Simulation summary

SnSi5C6 in P3m1 was studied in DFT (PBE), where its mean electron mass equals 0.45 electron masses.